According to r²SCAN+rVV10, a surface Ti atom (bonded to 4 O and Cl, and to F of the adsorbate; 2.6 Å below the adsorbate-free surface's top heavy atom) beside reacted F2 (split into 2 × F (on Ti)) on chlorinated rutile TiO2(110), with 2.6 terminal Cl and 2.6 bridging Cl per nm² (0.87 nm⁻² coverage) (remark: other products may be lower) has a minimum bond distance r_min(Ti–O) of 1.84 Å, a Ti-O bond length (max) of 2.01 Å, an internuclear distance of the titanium-chlorine bond of 2.45 Å and a Ti–F bond length to the adsorbate of 2.01 Å.